First-principles data

According to r2SCAN+rVV10, a free-standing (001) film of 6 cation layers cut from monoclinic (P21/c) Hf0.5Zr0.5O2 (Hf and Zr in alternate planes, with 1 HF taken up on each face per 27 Å² cell) (remark: not checked against measurements; sensitive to the arrangement of H) has a relaxation of the metal-layer spacing d_1,2 compared with the bulk crystal (first layer on the side with the higher vacuum energy level) of 1.0 %, a relaxation of the metal-layer spacing d_2,3 compared with the bulk crystal (first layer on the side with the higher vacuum energy level) of 0.6 %, a relaxation of the metal-layer spacing d_3,4 compared with the bulk crystal (first layer on the side with the higher vacuum energy level) of 0.7 %, a relaxation of the metal-layer spacing d_4,5 compared with the bulk crystal (first layer on the side with the higher vacuum energy level) of 0.6 % and a relaxation of the metal-layer spacing d_5,6 compared with the bulk crystal (first layer on the side with the higher vacuum energy level) of 1.0 %. According to r2SCAN on HSE06 geometries, the point defect C_O in monoclinic HfO2 (S = 1/2 center of charge -1 and roughly C1 symmetry, on the O site coordinated by 4 Hf at 2.20 Å on average) (remark: this charge is never the stable one) has a sum of C atomic spin populations of 0.68 electrons, a sum of Hf atomic spin populations of 0.12 electrons and a sum of O atomic spin populations of 0.20 electrons. According to DD-PBE0 on HSE06 geometries, a vacancy of O next to a vacancy of Si in HfSiO4 [I41/amd] (charge -3, spin 1/2, about Cs symmetry) has a sum of Hf atomic spin populations of 0.66 electrons, a sum of O atomic spin populations of 0.32 electrons and a sum of Si atomic spin populations of 0.02 electrons. According to scalar-relativistic LDA, a neutral Sr atom interacting with a neutral Tl atom in vacuum (lowest state found, E(AB) − E(A) − E(B)) (remark: not checked against measurements) has an interaction potential at an internuclear distance of 0.35 Å of 10411.8 eV, an interaction potential at an internuclear distance of 0.4 Å of 7180.7 eV, an interaction potential at an internuclear distance of 0.45 Å of 5041.4 eV, an interaction potential at an internuclear distance of 0.5 Å of 3591.4 eV, an interaction potential at an internuclear distance of 0.6 Å of 1959.7 eV and an interaction potential at an internuclear distance of 0.7 Å of 1151.2 eV. At the rev-vdW-DF2 level, SiFCH3 on Si-terminated C54-TiSi2(111) shows a q_ads (Bader) of -0.10 e, a work function change upon adsorption at one adsorbate per 1.36 nm² of -0.05 eV and a maximum harmonic vibrational wavenumber of the adsorbate of 3041 cm-1. At the a collision-limit estimate on r2SCAN-D4//PBE0-D3(BJ) level, the gas-phase reaction AlCl2(NEtMe) → AlCl(NEtMe) + Cl (remark: not checked against measurements) shows an upper-bound log10 k(p→∞) at 200 °C, with k in s⁻¹ of -36.7, an upper-bound log10 k(p→∞) at 300 °C, with k in s⁻¹ of -27.4 and an upper-bound log10 k(p→∞) at 400 °C, with k in s⁻¹ of -20.8. According to collision theory for hard spheres 5 Å across, the gas-phase reaction Zr(N(CH3)2)4 + SiH3OH → Zr(N(CH3)2)3(OSiH3) + HN(CH3)2 (second reactant: a molecular model of a lone silanol, in its smallest model; surface modeled: silica) (remark: not checked against measurements; no saddle was found, and the real rate may be far lower; one step's saddle wasn't found in DFT) has an upper-bound log₁₀[k_∞(100 °C)/(cm³ molec⁻¹ s⁻¹)] of -9.5, an upper-bound log₁₀[k_∞(200 °C)/(cm³ molec⁻¹ s⁻¹)] of -9.4, an upper-bound log₁₀[k_∞(300 °C)/(cm³ molec⁻¹ s⁻¹)] of -9.4 and an upper-bound log₁₀[k_∞(400 °C)/(cm³ molec⁻¹ s⁻¹)] of -9.3. According to r2SCAN meta-GGA, a Zn atom (bonded to 4 O; 3.51 Å from the defect) at an O vacancy holding two H (charge 0; as two H on metals; the missing O was bonded to 2 In and 1 Ga; nearest metals Ga at 1.8 Å, In at 2.3 Å, Zn at 2.8 Å, In at 2.9 Å and Zn at 3.5 Å) in melt-quenched amorphous InGaZnO4 (quench rate 270 K/ps) (remark: not checked against measurements; a learned potential made the glass; includes a lasting rearrangement of the glass; with the core hole its sign may differ) has an initial-state ΔBE(Zn 1s) vs. the Zn mean in the defect-free film of -0.35 eV and an initial-state Zn 1s core-level binding energy shift relative to the same atom in the defect-free structure of -0.16 eV. According to HISS, V_O with 2 added F near the a-Al2O3/a-In3GaZn2O8 interface (2.6 Å deep in a-In3GaZn2O8, measured from interface 1) (remark: one site in one model; not checked against measurements) has a total binding energy with respect to 2 isolated F atoms (positive = stable), with the charge state held at 0 of 9.32 eV and an E_b relative to 2 free F atoms (positive if bound), E_F at the CBM of a-In3GaZn2O8 of 9.32 eV. According to ωB97M-V//ωB97X-D3(BJ), gaseous Ti(NEtMe) (name: (ethylmethylamido)titanium) (remark: the doublet is spin-contaminated, so the true gap may differ much; a ground state's spin is unsure) has a ΔE_elec (doublet − quartet) of 0.13 eV. At the r2SCAN + Boltzmann transport with electron-phonon scattering level, MAX-phase CGeV2 (remark: this method missed its lab check on Hall coefficients for a constant mean free path) shows an ordinary Hall coefficient for B ∥ a and ω_cτ ≪ 1 at 295 K (R_H < 0 for electrons) of 0.552 ×10⁻¹⁰ m³/C, a low-field ordinary Hall coefficient R_H at 295 K for B ∥ c of 1.03 ×10⁻¹⁰ m³/C, a low-field ordinary Hall constant at 295 K, averaged over field directions (positive if hole-like) of 0.711 ×10⁻¹⁰ m³/C and a Hall mobility μ_H limited by electron-phonon scattering (T = 295 K, from orientationally averaged quantities) of 2.5 cm²/Vs. According to r2SCAN+rVV10, wurtzite AlN alloyed with Gd at 25% of the cation sites (zero external stress, random alloy modelled by one Al36Gd12N48 SQS) has a crystal density of 5.053 g/cc, an effective polar phonon frequency perpendicular to c of 553 cm-1 and an effective frequency of polar phonons polarized along c of 478 cm-1. According to RPBE on r2SCAN geometries, amorphous Ti42C17N41 with one added Ag atom (largest interstitial voids as initial sites, relaxed, arithmetic mean over sites) (remark: not checked against measurements; a learned potential made the glass; the glass settled further at some sites) has a formation energy in the Ag-rich limit (bulk Ag reference) of 1.67 eV. According to r2SCAN-D4//ωB97X-D3(BJ), the reaction NiPr2(g) + e⁻ → CH3CHNCH(CH3)2(g) + CH3⁺(g) + 2e⁻ (parent molecule: diisopropylaminyl radical) (remark: not checked against measurements) has a thermochemical reaction threshold ΔE(0 K) of 10.94 eV. According to LC-ωPBE-D3(BJ)/SMD//B3LYP-D4, the Ge(OH)3-OGe(OH)3 + 2 HF reaction (aqueous, Ge-O cleavage, GeO2 cluster model) (associative route in 1 M pre-associated etchant with 3 extra explicit solvent waters) (remark: this method missed its lab check) has a free energy of the pre-reaction complex with respect to the isolated reactants at 25 °C of 21.5 kJ/mol, a ΔG‡(TS1) relative to separated reactants (Ge–F formation + 2 H transfers, 25 °C) of 39.8 kJ/mol, a free energy of intermediate 1 (adduct) at 25 °C with respect to the separated reactants of 20.0 kJ/mol, a G(INT2, adduct) − G(separated reactants) at 25 °C of 19.4 kJ/mol, a ΔG(TS3, Ge–O cleavage) vs. separated reactants at 25 °C of 31.0 kJ/mol and a free energy of the product complex with respect to the isolated reactants at 25 °C of 6.4 kJ/mol. According to a mean-field microkinetic model on RPBE//rev-vdW-DF2 (worse than guessing on published processes), the MoSi2 film grown by thermal ALD from sequential MoI4 and Si2H6 exposures, in that order, on Si-terminated tetragonal-phase MoSi2(112) (doses: 10 Pa for 2 s then 100 Pa for 10 s, with 5 s purges) (remark: this model missed its lab check; growth from the precursor alone may be false; some by-products' volatility is assumed; saturation is unsure, as dense layers rebuild the surface; unlimited, CVD-like growth from an endless supply of gas, off the film's composition) has a net number of Mo atoms deposited per unit area per cycle at 400 °C of 2.5 atoms/nm² and a net number of Si atoms deposited per unit area per cycle at 400 °C of 0.38 atoms/nm². At the ωB97X-D3(BJ) level, gaseous VMe3⁻ (quartet, anion of: trimethylvanadium) shows a vibrational zero-point energy of 2.719 eV. At the LAK ΔSCF on r2SCAN geometries level, an O atom (neighbours Ga at 1.86 Å (which has 4 O), Ga at 1.90 Å (5 O), In at 2.28 Å (6 O), In at 2.45 Å (6 O)) in indium gallium oxide (amorphous, 2 In per 1 Ga) (melt-quench model no. 2, without defects) (remark: not checked against measurements; a learned potential made the glass) shows an O 1s chemical shift in binding energy, referenced to the average of all O sites in the defect-free film of 0.44 eV. At the ωB97M-V//ωB97X-D3(BJ) level, the gas-phase dissociation InMe(OMe)2⁺ → InMe(OMe)⁺ + OCH3 (remark: not checked against measurements) shows a dissociation energy (T = 0 K) of 1.14 eV. According to r2SCAN meta-GGA, Ti in bcc Mo at the Σ = 3 symmetric tilt boundary, GB plane (112), rotation axis [1-10] (site of lowest segregation energy, one solute atom per 0.73 nm²) has a d_min(Ti-Mo) at the Ti solute of 2.74 Å, a Bader charge of the Ti solute of 1.21 e, a Hirshfeld-projected local moment on the Ti impurity atom of 0.00 Bohr magnetons and a Voronoi polyhedral volume of the Ti solute atom of 16.3 Å^3. At the dielectric-dependent r2SCAN hybrid on r2SCAN geometries level, the Shockley partial with its Burgers vector at 30° to the dislocation line in CSi [F-43m, cubic] (Burgers vector 1/6⟨112⟩, line along ⟨110⟩, glide plane (111), core structure: glide set, with its core atoms paired along the line, dipole array with cores 15 Å apart) (remark: not checked against measurements) shows an average line energy of the C- and Si-terminated dislocation cores, sum of core, elastic strain and fault terms of 0.991 eV/Å. At the HSE06 hybrid DFT level, the Ge_Al-V_Al complex in sapphire (Al2O3) (charge 0, spin 1, about C1 symmetry, nucleus: Ge with 6 O at 1.84 to 1.95 Å, part of the defect, 3.81 Å from the atom with the most spin) (remark: the ground state is unsure; the isotropic part lacks core polarization) shows a ⁷³Ge Fermi contact hyperfine interaction of 0.21 MHz and a ⁷³Ge axial hyperfine parameter b (defined by A∥ = a + 2b) of -0.03 MHz. According to PBEsol on HSE06 geometries, the point defect C_N in c-BN (charge 0, spin 1/2, about C3v symmetry, nucleus: B with 4 N at 1.56 to 1.58 Å, 4.03 Å from the atom with the most spin, mean of 3 alike) has an isotropic hyperfine parameter a for ¹¹B of 2.54 MHz, a dipolar hyperfine coupling T of ¹¹B (A∥ = a_iso + 2T) of 1.64 MHz, a C_Q(¹¹B) of 0.22 MHz and a spin-up minus spin-down electron count in the atom's Voronoi cell of 0.011 electrons. At the r2SCAN+rVV10 on rescaled rev-vdW-DF2 geometries level, one titanium atom incorporated on the ruthenium sublattice of RuAl at 4.2 Å below the Al/Ru-terminated (110) face (remark: the same calculation in rev-vdW-DF2 missed its lab check on pure metals; the slab may have a lower magnetic state) shows an E_sub (Ti replacing Ru, solid Ti and Ru as references) of -0.12 eV. According to r2SCAN+rVV10, brookite TiO2 with 4 Al for Ti and 2 O vacancies in 16 formula units (lowest in energy of the arrangements tried, cell shape and volume relaxed) (remark: this method missed its lab check; these methods wrongly put other TiO2 phases below rutile; the brookite cell's phonons weren't tested) has an energy with the rutile phase taken as zero of 4.0 meV per formula unit. According to rev-vdW-DF2//r2SCAN+rVV10, the etch step (*Si)SiF3 + HCl(g) → *SiH + SiClF3(g) (HCl breaking the last Si-Si back bond; once the site has reacted with 2 F2) on slab of Si(111) whose top-layer atoms are each capped with one F (simulation box with 1.15 nm² in-plane area) (remark: r2SCAN+rVV10 missed its lab check on barriers; a lower path may exist; an adsorbed atom starts beneath the surface; may include the relief of strain in an etched pit; other bonds change too) has an E(TS) − E(adsorbed products) of 2.43 eV. At the r2SCAN+rVV10 level, AlMe3 adsorbed on a free monolayer of WS2 (molecular adsorbate, areal density 0.72 nm⁻²) (remark: not checked against measurements; counts from the monomer, though the vapour can be largely dimers) shows an E_slab+ads − E_slab − E_ads,free of -0.53 eV. At the HSE06 hybrid DFT level, wurtzite AlN alloyed with In at 16.7% of the cation sites (zero external stress, random alloy modelled by one Al40In8N48 SQS) (remark: the same calculation in r2SCAN+rVV10 missed its lab check) shows a high-frequency dielectric constant perpendicular to the c axis of 4.46 and an ε_∞ parallel to c of 4.65. At the r2SCAN+rVV10 level, the reaction H2S(g) → S(surface) + H2(g) on initially bare Ir(111), after adsorbing 5.2 S per nm² (0.76 nm² cell) (remark: this method missed its lab check) shows an avg. reaction energy, zero to current coverage of -2.42 eV. According to PBE0-D3(BJ)//ωB97X-D3(BJ), dissociative ionization of gaseous Ge(O)H2 into Ge(O)H + H⁺ + 2 e⁻ by electron impact (remark: not checked against measurements) has a thermochemical reaction threshold ΔE(0 K) of 16.41 eV. According to ωB97M-V/SMD//B3LYP-D4, the aqueous cleavage of the Si-O bond of Si(OSiH3)2F-OSiH3 (a cluster model of SiO2) by F⁻ (3 further explicit waters, etchant at 1 mol/L, associative path) (remark: this method missed its lab check) has a ΔG(separated reactants → adduct IM3) at 25 °C of 54.4 kJ/mol, a ΔG(TS4) vs. separated reactants (Si–O cleavage, 25 °C) of 56.0 kJ/mol and a free energy of the product complex with respect to the isolated reactants at 25 °C of 14.6 kJ/mol. At the r2SCAN+rVV10 level, pseudomorphic Mo on bare cubic TaN(100) (2 monolayers) (remark: includes a change of the substrate itself; a soft, vacancy-free slab, unlike the real crystal; the slab's layers can slide, which moves energies by 0.2 eV) shows an electronic work function (EWF) of 4.01 eV, a minimum interatomic distance between the first monolayer and substrate N of 2.19 Å, a Bader partial charge per atom in the first layer of 0.06 e, an absolute value of the Hirshfeld-projected spin moment per atom, top layer of 0.00 Bohr magnetons and a d-band centre of the outermost atomic layer, referenced to the Fermi energy of 0.03 eV.